At the r²SCAN+rVV10 shifted to the HSE06 gap level, monoclinic Br6HfK2 (P21/c) shows a n_a(589 nm) of 1.91, a refractive index n_b at 589 nm of 1.91 and a n(589 nm, E ⊥ ab) of 1.92.
At the r²SCAN+rVV10 shifted to the HSE06 gap level, triclinic C14H8F16I2N2 (P-1) shows a refractive index in the long-wavelength limit of 1.59, an electronic dielectric constant of 2.54, a 589 nm refractive index of 1.61, a static electronic birefringence of 0.189, a double refraction for 589 nm light of 0.206 and a constringence of 45.
According to DFT (r2SCAN), CdGeTeO6 (P-31c) has a CBM effective mass of 0.30 m₀.
According to DFT (r2SCAN), orthorhombic B4Fe5Y2 (Fmmm) has an E_form of -0.30 eV per atom.